Calculated properties

When a Co atom (bonded to 5 C and Co; one of 2 alike) of intact adsorbed dicobalt hexacarbonyl tert-butylacetylene on bare, unpassivated amorphous InGaZnO4 (coverage 0.86 per nm²) is calculated with HSE06 ΔSCF on r2SCAN+rVV10 geometries (remark: not checked against measurements; one small patch, and a learned potential made the glass; less sure for a transition metal in a compound), the core-level Co 2p3/2 binding-energy shift (relative to Co bonded to 5 C and Co in gaseous CCTBA) is -0.05 eV. We ran r2SCAN+rVV10 on F-containing amorphous SiO2 (restructured, HF uptake of 4.1 molecules nm⁻²) (1.45 nm² cell) (remark: a rebuilt layer, which a real surface needn't reach; one patch of a glass that a learned potential made) and found that its number of back bonds broken in the simulation cell is 6. When B on C's site in 4H-SiC in P63mc (4H polytype, quasi-cubic (k) C site, neutral, 1 unpaired electron, averaged over directions) is calculated with HSE06 (partly with r2SCAN force constants) + T-matrix and Boltzmann transport (remark: the same calculation in r2SCAN missed its lab check; leaves out scattering by the defect's spin or reorientation; rough, as it's largely extrapolated to long waves; rough, as its electronic state depends on the k-points; the force constants are rough), the phonon thermal conductivity at room temperature and a defect density of 1 × 10²¹ cm⁻³ is 62.4 W m⁻¹ K⁻¹. We ran r2SCAN+rVV10 on the band of the bend of SiH bonded to three Si (2 modes per cell) at the reacting site after the step AsH3(g) → AsH2* + H* (at the two atoms of one dimer (bare Si and bare Si)) on clean Si(001)-(2×1) surface (2.4 nm² cell) (remark: not checked against measurements; this method's intensities are noisy on Si and Ge, and weak ones by twofold or more; the product may have lower forms) and found that its absolute IR intensity A per cell (E-field perpendicular to the surface) is 0.3 km/mol. We ran r2SCAN-D4//ωB97X-D3(BJ) on the gas-phase dissociative ionization e⁻ + Rh(Me-amd)(CO)2 → Rh(Me-amd)(CO)⁺ + CO + 2 e⁻ (Me-amd: N,N'-dimethylacetamidinato) (remark: not checked against measurements) and found that its thermodynamic threshold (T = 0 K) is 9.24 eV. We ran transition-state theory on ωB97M-V//r2SCAN+rVV10 on the reaction NH2* + MeSH → SMe* + NH3 (MeSH = methanethiol) on amorphous Si3N4 with 4.3×10¹⁴ cm⁻² NH2 and 4.3×10¹⁴ cm⁻² NH (1.16 nm² cell, gas at 10 Pa) (remark: r2SCAN+rVV10 missed its lab check on sticking probabilities; its edge-sharing tetrahedra may be unusually reactive; one patch of a glass that a learned potential made; the slab has a lower form) and found that its Arrhenius activation energy referenced to the adsorbed state at 250 °C is 1.20 eV, its log10[k(250 °C)/s⁻¹] for the adsorbed precursor state reacting is 0.2, its log10 of the backward rate constant (s⁻¹) at 250 °C is -0.1 and its log10 of the reactive sticking probability at 250 °C is -11.2. When gaseous SnF2Br2⁻ (doublet, anion of: dibromodifluorotin) is calculated with ωB97X-D3(BJ), the zero-point vibrational energy (ZPVE) is 0.126 eV, the lowest normal-mode frequency (harmonic) is 44 cm^-1 and the highest normal-mode frequency (harmonic) is 563 cm^-1. When a Si DB with three O nearest neighbours near the Si(001)/SiO2 interface (model #2) (2.6 Å into the amorphous SiO2 from interface 1, total charge 0, reaction: among the atoms of Si• + HCl, a step that breaks H-Cl and Si-H and forms Si-H and Si-Cl) is calculated with HSE06 + transition-state theory with a kT/h prefactor (remark: one path at one site in one model; a more direct path may be much lower; the dangling bond's spin starts on another atom; not checked against measurements), the log10 of the ZPE-corrected forward rate constant in s⁻¹ at 125 °C is -2.5, the log10 of the ZPE-corrected forward rate constant in s⁻¹ at 400 °C is 4.0, the log10 kr (s⁻¹, ZPE-corrected, T = 125 °C) is 1.2 and the log10 kr (s⁻¹, ZPE-corrected, T = 400 °C) is 6.2. We ran RPBE//rev-vdW-DF2 on SiN(CH3)2 adsorbed on Si-terminated HfSi(210) (axes b < c < a) (remark: the same calculation in rev-vdW-DF2 missed its lab check) and found that its reaction energy of formation from gaseous CH4, NH3, SiH4 and H2 is 2.01 eV. When the removal of one surface atom as H2O(g) on initially clean m-HfO2(001) with 5.7 HBr/nm² adsorbed (rearranged structure) (1.05 nm² cell) is calculated with RPBE//r2SCAN+rVV10 (remark: not checked against measurements; a rebuilt layer, which a real surface needn't reach; an upper bound), the energy cost of removal at the easiest site found, with any ligands abstracted from the surface is 0.41 eV. When Pd on Ru's site at the I1 stacking fault on (0001) in Ru in P63/mmc is calculated with DFT-r2SCAN (remark: this method missed its lab check; the reference site may not be converged), the change in fault energy per 1% of sites, estimated for a dilute random solid solution is -11.1 mJ/m². We ran DFT-r2SCAN on interstitial C at the asymmetric 33.6° grain boundary (-2 -13 5)/(-3 -3 2) (Σ33) in bcc Mo (site ranked 40 of 76 from the most stable by a learned potential, 0.72 solute atoms per nm²) and found that its shortest C–Mo interatomic distance is 2.04 Å, its Q_Bader of solute C is -1.50 e and its carbon solute atomic volume from Voronoi tessellation is 10.2 Å3. When an interstitially incorporated O2 molecule in amorphous-phase Ga2O3 (at a site beside a void where it rests at charge 0 as a triplet O2 molecule, with O bonded to no metal, and O bonded to no metal) is calculated with DFT-r2SCAN (remark: a learned potential made the glass; not checked against measurements, and a related check on crystals missed; one site in one model), the correlation energy U is -0.47 eV. When the gas-phase dissociation InH(NEt2)⁺ → InH + NEt2⁺ (rearranged) is calculated with ωB97M-V//ωB97X-D3(BJ) (remark: not checked against measurements), the dissociation energy (T = 0 K) is 0.15 eV. When gaseous BaI2 (name: barium diiodide) is calculated with binary-encounter-Bethe (BEB) theory on Hartree-Fock orbitals with an ωB97M-V threshold (remark: not checked against measurements; too low, as an outer core shell is left out), the total electron-impact ionization cross section at 10 eV is 1.44 Å², the total electron-impact ionization cross section at 12 eV is 4.56 Å², the total electron-impact ionization cross section at 15 eV is 8.41 Å², the total electron-impact ionization cross section at 20 eV is 12.5 Å², the total electron-impact ionization cross section at 30 eV is 16.2 Å² and the total electron-impact ionization cross section at 50 eV is 17.3 Å². When the reaction IrI3* → IrI2* + I* on Al/Ir-terminated IrAl(110) is calculated with harmonic transition-state theory on r2SCAN+rVV10//rev-vdW-DF2 (remark: the same calculation in rev-vdW-DF2 missed its lab check on barriers), the log10 k_fwd (s⁻¹) at 200 °C is 11.5, the log10 k_fwd (s⁻¹) at 300 °C is 11.6, the log10 k_fwd (s⁻¹) at 400 °C is 11.7 and the log10 of the reverse rate constant in s⁻¹ at 300 °C, per site at unit coverages is 7.5. When aniline adsorbed on hydroxylated α-Al2O3(0001), with 15.3 bridging OH per nm² (coverage 0.73 per nm², intact) is calculated with ωB97M-V//r2SCAN+rVV10 (remark: not checked against measurements), the adsorbate binding energy Eb (more negative = stronger binding) is -0.78 eV.